- K3NaSn3Se8 in P4/nbm, neutral selenium monovacancy (V_Se), Se-rich chemical potentials: r2SCAN+rVV10 formation energy 1.4 eV
- Rb2SiAs2 in Ibam: DFT (r2SCAN) shear modulus 10 GPa, Young's modulus (Y) 27 GPa
- NaCrSi2O6 in C2/c, (11-1) facet: r2SCAN+U specific surface energy 1.3 J/m²
- Na2PdS2 in Cmc21: the study of doping limits (r2SCAN, against HSE06's band edges) n-type Fermi-level limit below EC -0.117 eV, p-type doping limit above the VBM -0.60 eV
- Ni5Pt2 in Cmmm: DFT (r2SCAN) magnetization M 0.7 μ_B/atom
- Sc6FeAs2 in P-62m: DFT (r2SCAN) largest atomic magnetic moment 2.27 μ_B, μ_0M_s 0.04 T, Fermi-level spin polarization magnitude 38 %, energetic preference for ferromagnetism over the lowest-lying alternative ordering 9 meV per magnetic atom
- Sc2SiS in Cmcm, neutral sulfur monovacancy (V_S): DFT (r2SCAN) total magnetic moment change ΔM upon vacancy formation 0.00 μ_B
- Pr2MgSi2 in P4/mbm: DFT (r2SCAN) ρ(300 K) 51 uOhm cm